When Ti4AuAg (Cmmm) is calculated with SevenNet-0 (machine-learned potential), the arithmetic mean of the Voigt and Reuss shear moduli is 26.55 GPa, the VRH-averaged elastic modulus E is 73.66 GPa, the ν_VRH is 0.387, the aggregate compressional wave velocity V_P is 4.253 km/s, the aggregate shear-wave velocity V_S is 1.825 km/s and the elastic-constant Debye temperature T_D is 237.7 K.
We ran DFT (PBEsol) on tetragonal Nb₄Rh₄Ga₂BiSb (I4̄) and found that its orientationally averaged effective hole mass (harmonic average) is 0.366 m₀, its arithmetic mean of the Voigt and Reuss shear moduli is 65.92 GPa, its VRH-averaged elastic modulus E is 175.3 GPa, its elastic tensor component C11 is 248.4 GPa and its elastic tensor component C12 is 134.7 GPa.
When monoclinic PbCd₃Zn₂Se₆ (lead cadmium zinc selenide) (Cm) is calculated with r2SCAN+SOC, the electron band mass is 0.29 m₀.
We ran rev-vdW-DF2 on Cs2NaIrCl6 (Fm-3m) (+1.6% uniaxial strain along [110]) and found that its strain energy E_s is -2.582 meV per atom and its uniaxial normal stress (compression negative) is 0.542 GPa.